First-principles data

Crystal & Case & Functional & Remark & Result \\
\hline
the gas-phase oxidative addition Ru(tmm)(CO)2 + GeH4 → RuH(GeH3)(tmm)(CO)2 & tmm: trimethylenemethane & ωB97X-D3(BJ) & a species has a lower, rearranged form; the bond is only partly broken in the product & entropy of reaction at 298 K and 1 bar -144.6 J/(mol K); ΔZPVE from reactants to products 8.3 kJ/mol \\
the gas-phase ligand exchange GaHF2 + AlH3 → GaH2F + AlH2F & - & ωB97X-D3(BJ) & - & entropy of reaction at 298 K and 1 bar 9.2 J/(mol K); ΔZPVE from reactants to products 2.8 kJ/mol \\
the gas-phase protolysis Sn(CH3)3I + HI → Sn(CH3)2I2 + CH4 & - & ωB97X-D3(BJ) & - & entropy of reaction at 298 K and 1 bar -10.6 J/(mol K); ΔZPVE from reactants to products 10.7 kJ/mol \\
gas-phase reaction HfCl(OMe)3 → Hf(OMe)3 + Cl & - & PBE0-D3(BJ) & not checked against measurements & reaction entropy at 298 K and 1 bar 151 J/(mol K) \\
InF3 + SiHCl → In(SiHClF)F2 (insertion, gas phase) & - & ωB97X-D3(BJ) & - & entropy of reaction at 298 K and 1 bar -149.9 J/(mol K); ΔZPVE from reactants to products 12.4 kJ/mol \\
gas-phase ligand-exchange reaction HfI4 + TiCl4 → HfClI3 + TiCl3I & - & ωB97X-D3(BJ) & - & entropy of reaction at 298 K and 1 bar 27.2 J/(mol K); ΔZPVE from reactants to products -0.1 kJ/mol \\
gas-phase ligand-exchange reaction TiHBr3 + AlH3 → TiH2Br2 + AlH2Br & - & ωB97X-D3(BJ) & - & entropy of reaction at 298 K and 1 bar 22.8 J/(mol K); ΔZPVE from reactants to products 0.7 kJ/mol \\
the gas-phase oxidative addition RuH2(PF3)3 + CH3OH → RuH3(CH3O)(PF3)3 & - & ωB97X-D3(BJ) & a species has a lower, rearranged form; a species is a high-lying quintet, not what would really form & entropy of reaction at 298 K and 1 bar -96.4 J/(mol K); ΔZPVE from reactants to products -22.2 kJ/mol \\
vapor-phase exchange reaction [Sn(N(CH3)2)4] + BH3 → [SnH(N(CH3)2)3] + BH2N(CH3)2 & - & ωB97X-D3(BJ) & - & entropy of reaction at 298 K and 1 bar 28.8 J/(mol K); ΔZPVE from reactants to products 9.6 kJ/mol \\
Al(N(CH3)2)3 + N2H4 → Al(N(CH3)2)2(NH2NH) + HN(CH3)2 (gas phase) & - & ωB97X-D3(BJ) & - & entropy of reaction at 298 K and 1 bar 22.0 J/(mol K); ΔZPVE from reactants to products -1.4 kJ/mol \\
gas-phase oxidative addition Ir(acac)(cod) + CH4 → IrH(acac)(CH3)(cod) & acac: acetylacetonate, cod: 1,5-cyclooctadiene & ωB97X-D3(BJ) & a species has a lower, rearranged form & entropy of reaction at 298 K and 1 bar -140.8 J/(mol K); ΔZPVE from reactants to products 6.6 kJ/mol \\
gas-phase ligand exchange ZnCl2 + Al(N(CH3)2)3 → Zn(N(CH3)2)Cl + Al(N(CH3)2)2Cl & - & ωB97X-D3(BJ) & - & entropy of reaction at 298 K and 1 bar 38.7 J/(mol K); ΔZPVE from reactants to products -1.0 kJ/mol \\
gas-phase ligand-exchange reaction WOF4 + Al(CH3)2Cl → WOClF3 + Al(CH3)2F & - & ωB97X-D3(BJ) & - & entropy of reaction at 298 K and 1 bar 13.8 J/(mol K); ΔZPVE from reactants to products -0.5 kJ/mol \\
gas-phase ligand-exchange reaction MoH2Cl3 + SiH4 → MoH3Cl2 + SiH3Cl & - & ωB97X-D3(BJ) & - & entropy of reaction at 298 K and 1 bar 2.6 J/(mol K); ΔZPVE from reactants to products 4.9 kJ/mol \\
the gas-phase oxidative addition Ir(CH2CHCH2)(CO)3 + SiH2Cl2 → IrH(CH2CHCH2)(SiHCl2)(CO)3 & - & ωB97X-D3(BJ) & - & entropy of reaction at 298 K and 1 bar -166.2 J/(mol K); ΔZPVE from reactants to products 4.2 kJ/mol \\
gas-phase abstraction Rh(Me-amd)(CO)2 + OH → Rh(CH3NC(CH3)NCH2)(CO)2 + H2O & Me-amd: N,N'-dimethylacetamidinate & ωB97X-D3(BJ) & - & entropy of reaction at 298 K and 1 bar -1.3 J/(mol K) \\
gas-phase ligand-exchange reaction MoF5 + BCl3 → MoClF4 + BCl2F & - & ωB97X-D3(BJ) & - & entropy of reaction at 298 K and 1 bar 2.2 J/(mol K); ΔZPVE from reactants to products 2.9 kJ/mol \\
gas-phase reaction In(CH3O)2F + CH3OH → In(CH3O)3 + HF & - & ωB97X-D3(BJ) & - & entropy of reaction at 298 K and 1 bar -21.2 J/(mol K); ΔZPVE from reactants to products -7.1 kJ/mol \\
gas-phase reaction Li(C5Me5) → Li + C5Me5 & - & PBE0-D3(BJ) & not checked against measurements & reaction entropy at 298 K and 1 bar 137 J/(mol K) \\
gas-phase ligand exchange via proton transfer Al(CH3)3 + CH3C(O)OH → Al(CH3C(O)O)(CH3)2 + CH4 & - & ωB97X-D3(BJ) & - & entropy of reaction at 298 K and 1 bar -47.9 J/(mol K); ΔZPVE from reactants to products 1.8 kJ/mol \\
gas-phase oxidative addition NbCp(CO)3 + CH3CH2I → Nb(C2H5)CpI(CO)3 & - & ωB97X-D3(BJ) & - & entropy of reaction at 298 K and 1 bar -185.1 J/(mol K); ΔZPVE from reactants to products 5.5 kJ/mol \\
the gas-phase ligand exchange RuCl2(CO)3 + SiH3N(CH3)2 → Ru(N(CH3)2)Cl(CO)3 + SiH3Cl & - & ωB97X-D3(BJ) & - & entropy of reaction at 298 K and 1 bar -25.4 J/(mol K); ΔZPVE from reactants to products 1.4 kJ/mol \\
gas-phase ligand-exchange reaction Hf(N(CH3)2)4 + BCl3 → Hf(N(CH3)2)3Cl + BCl2N(CH3)2 & - & ωB97X-D3(BJ) & - & entropy of reaction at 298 K and 1 bar -3.5 J/(mol K); ΔZPVE from reactants to products 10.0 kJ/mol \\
the gas-phase protolysis SiH(CH3)3 + PH3 → CH3Si(CH3)2PH2 + H2 & - & ωB97X-D3(BJ) & - & entropy of reaction at 298 K and 1 bar -20.2 J/(mol K); ΔZPVE from reactants to products -10.9 kJ/mol \\